Simulation summary

Compound & Symmetry & Functional & Result \\
\hline
InGeSe & R-3m & AMSET without the carriers' screening of phonons (r²SCAN's bands fitted to HSE06's, with spin-orbit coupling) & AMSET-predicted Seebeck coefficient α at n$_{h}$ = 10¹⁹ cm⁻³ and T = 900 K 341 μV/K; Fröhlich scattering rate for holes in the pristine material at 900 K 85.0 per ps; relative contribution of polar optical phonons to hole scattering in the pure crystal at 900 K 83 % \\
La$_{3}$FeO$_{6}$ & Cmc2$_{1}$ & r²SCAN+U+rVV10 & calculated density 6.00 g/cm³; energy above the convex hull of competing phases 28 meV atom⁻¹ \\
Sc$_{4}$Mg$_{3}$Fe & P4/mmm & Meep, on r²SCAN & WGP extinction ratio at 365 nm 20.5 dB; wire-grid transmittance T at λ = 365 nm 64 % \\
Ge$_{2}$Se$_{3}$ & R$\bar{3}$m & r2SCAN & root mean square Fermi velocity 5.54 10⁵ m/s; ħω_p,a 4.22 eV; ω$_{p}$ (E ∥ b) 4.22 eV; ω$_{p}$,c 3.37 eV; r2SCAN Drude plasma frequency averaged in the layer plane 4.22 eV \\